Computed values

1. pristine (110) surface of rutile TiO$_{2}$, ordered monolayer of the amine C12H27N (R-NH2 → RNH2*, R = dodecyl): BEEF-vdW on rev-vdW-DF2 geometries (remark: this kind of calculation missed its lab check; sensitive to the slab's thickness; at one density or more, not every molecule is bonded to the surface) packing density with the lowest energy per molecule among 2.61, 3.49 and 5.23 2.61 molecules/nm²
2. bare RuAl(110), ordered monolayer of the amine C4H11N (R-NH2 → RNH2*, R = butyl): optB88-vdW on rev-vdW-DF2 geometries (remark: this kind of calculation missed its lab check; r2SCAN+rVV10's magnetism here may be an artefact) packing density with the lowest energy per molecule among 3.19, 3.99 and 5.32 3.19 molecules/nm²
3. α-Al$_{2}$O$_{3}$ (surface orientation (1$\bar{1}$02), no adsorbates), ordered monolayer of the amine C4H11N (R-NH2 → RNH2*, R = butyl): BEEF-vdW on rev-vdW-DF2 geometries (remark: this kind of calculation missed its lab check) optimal packing density in terms of energy per molecule, comparing 2.74 and 4.11 2.74 molecules/nm²
4. bare tetragonal SrTiO3(001), SrO-ended, ordered monolayer of the amine C8H19N (R-NH2 → RNH2*, R = octyl): rev-vdW-DF2 (remark: this kind of calculation missed its lab check) optimal packing density in terms of energy per molecule, comparing 3.3 and 4.95 4.95 molecules/nm²